Computed values

compound & system & functional & electronic DOS in a window of about ±0.2 eV centered on the Fermi energy [states/eV per atom] & strain energy E$_s$ [meV/atom] & mean in-plane stress (negative in compression) [GPa] \\
\hline
TiP-type ZrAs & +2.4% biaxial strain parallel to (0001) & r2SCAN meta-GGA & 0.356 & 13.60 & 4.315 \\